Within RPBE, Zr diffusion in bulk hcp Ru (remark: the same calculation in r2SCAN missed its lab check) is found to have a Q (formation + migration) of 4.43 eV.